DFT results

compound, system, functional, remark, initial-state O 1s binding-energy shift (relative to its element's mean in the defect-free film) [eV], initial-state O 1s binding-energy shift (relative to the same atom without the defect) [eV]
reduced-density amorphous InGaZnO₄ (ρ = 5.53 g cm⁻³), "O atom (bonded to 3 In and 1 Zn; to 2 In and 1 Zn without the defect; 3.92 Å from the defect) at an O vacancy holding one H (charge -1; as H on metal; the missing O was bonded to 3 In and 1 Ga; nearest metals Ga at 1.9 Å, In at 2.6 Å, In at 2.7 Å, In at 3.1 Å and Ga at 3.2 Å)", DFT (r2SCAN), "not checked against measurements; a learned potential made the glass; metals trap two of the electrons, and in HSE06 such forms are almost never as stable as charge +1; includes a lasting rearrangement of the glass; without the cell's charged background, about 0.2 eV higher per unit of positive charge; with the core hole its sign may differ", -0.24, 0.01